Simulation summary

Cu2ZnSiSe2S2(0 1 0) [Fmm2, No. 42], outermost layer a half layer of Cu, subsurface Se
functional: r2SCAN
directionally averaged tensile surface stress: 0.4 N/m

Ag2PdP2O7(1 1 0) [C2/c, No. 15], outermost layer O (out of 3 O), subsurface O, AgP, O, 2 O (out of 3 O) and P
functional: r2SCAN
directionally averaged tensile surface stress: 1.0 N/m

LiInNb3Cl9(0 0 1) [P-1, No. 2], outermost layer Cl, subsurface In and Cl
functional: r2SCAN
directionally averaged tensile surface stress: -0.2 N/m

kappa-phase Hf9Mo4Si(10-11), outermost layer a half layer of Mo, subsurface Hf
functional: r2SCAN
directionally averaged tensile surface stress: 2.2 N/m

YIrGa(0 0 1) [Pnma, No. 62], outermost layer Y, subsurface Ir
functional: r2SCAN
directionally averaged tensile surface stress: 1.2 N/m

Ba2SrRhO6 [C2/m], (001) surface, ending in half a plane of Sr over O
functional: r2SCAN
directionally averaged tensile surface stress: 1.0 N/m

ZrSnTe(1 0 0) [P4/nmm, No. 129], outermost layer a half layer of ZrSnTe, subsurface ZrSnTe
functional: r2SCAN
directionally averaged tensile surface stress: 1.2 N/m

LaRh3(10-11) [R-3m, No. 166], outermost layer a half layer of La, subsurface Rh
functional: r2SCAN
directionally averaged tensile surface stress: 2.7 N/m

CoSb2(1 0 1) [Pnnm, No. 58], outermost layer Sb, subsurface Co
functional: r2SCAN
directionally averaged tensile surface stress: 0.1 N/m

LuIr3B2 [P6/mmm], (0001) surface, ending in half a plane of Ir over LuB2
functional: r2SCAN
directionally averaged tensile surface stress: -0.5 N/m

V5SiB2 [I4/mcm], (001) surface, ending in half a plane of Si over 2 V
functional: r2SCAN
directionally averaged tensile surface stress: 2.5 N/m

ZrS3(1 7 0) [Cmcm, No. 63], outermost layer S, subsurface S, S, Zr, S and Zr
functional: r²SCAN+rVV10
directionally averaged tensile surface stress: 0.2 N/m

Y2CoRu3(10-11) [R-3m, No. 166], outermost layer a half layer of Ru, subsurface Y
functional: r2SCAN
directionally averaged tensile surface stress: 3.3 N/m

CaAl2Si2-type BaCd2As2(10-11), outermost layer Cd, subsurface As
functional: r²SCAN+rVV10
directionally averaged tensile surface stress: 0.2 N/m

TaTe2(1 0 1) [C2/m, No. 12], outermost layer Te, subsurface Te, Ta, Te and Ta
functional: r²SCAN+rVV10
directionally averaged tensile surface stress: 0.4 N/m

Hf2MnZn(1 0 2) [P4/mmm, No. 123], outermost layer Hf, subsurface MnZn
functional: r2SCAN
directionally averaged tensile surface stress: 2.7 N/m

Zr3C2S(0001) [P63/mmc, No. 194], outermost layer a half layer of S, subsurface Zr
functional: r2SCAN
directionally averaged tensile surface stress: 1.8 N/m

BaRh2Si2 [P21/c], (001) surface, ending in Si over Rh and Si
functional: r2SCAN
directionally averaged tensile surface stress: 0.2 N/m

CaC2-type YbC2(1 1 0), outermost layer YbC2, subsurface YbC2
functional: r2SCAN
directionally averaged tensile surface stress: 0.8 N/m

Sr2Zn2Sb2O(11-20) [P63/mmc, No. 194], outermost layer Sr2Zn2Sb2O, subsurface Sr2Zn2Sb2O
functional: r2SCAN
directionally averaged tensile surface stress: 0.3 N/m

Y2Co3Si5(1 2 -1) [C2/c, No. 15], outermost layer Y2Co3Si5, subsurface Y2Co3Si5
functional: r2SCAN
directionally averaged tensile surface stress: 1.7 N/m

Ba2V2O7(1 1 0) [C2/m, No. 12], outermost layer O, subsurface O and Ba
functional: r2SCAN
directionally averaged tensile surface stress: 0.9 N/m

Mg2CdZnS4 [I-42m], (102) surface, ending in Mg2CdZnS4 over Mg2CdZnS4
functional: r2SCAN
directionally averaged tensile surface stress: 0.1 N/m

VNiGe(0 0 1) [Pnma, No. 62], outermost layer V, subsurface Ge
functional: r2SCAN
directionally averaged tensile surface stress: 1.8 N/m

RbScO2(0001) [R-3m, No. 166], outermost layer a half layer of Rb, subsurface O
functional: r2SCAN
remark: The ionisation energy lies outside the usual range, so it may be wrong
directionally averaged tensile surface stress: 1.0 N/m

HfRuIrGa(1 1 0) [F-43m, No. 216], outermost layer HfRuIrGa, subsurface HfRuIrGa
functional: r2SCAN
directionally averaged tensile surface stress: 4.3 N/m

Y2Fe2B2C(0 0 1) [C2/m, No. 12], outermost layer Y, subsurface B
functional: r2SCAN
directionally averaged tensile surface stress: 0.7 N/m

La8CoRuRh2(0 1 0) [P2/m, No. 10], outermost layer a half layer of La2Co, subsurface La2Rh
functional: r2SCAN
directionally averaged tensile surface stress: 0.5 N/m

Co21Ge2B6(1 1 1) [Fm-3m, No. 225], outermost layer 3 Co, subsurface 3 Co and 3 B
functional: r2SCAN
directionally averaged tensile surface stress: 1.5 N/m

NiIrO4(1 0 0) [Cmmm, No. 65], outermost layer O, subsurface NiIrO2
functional: r2SCAN
directionally averaged tensile surface stress: 1.1 N/m

Bi3PtO7(0 1 0) [C2221, No. 20], outermost layer a half layer of O, subsurface 2 Bi, a half layer of O and 4 O
functional: r2SCAN
directionally averaged tensile surface stress: 1.2 N/m

KSn2Cl5(0 0 1) [I4/mcm, No. 140], outermost layer a half layer of Sn2Cl, subsurface 2 Cl
functional: r²SCAN+rVV10
directionally averaged tensile surface stress: 0.4 N/m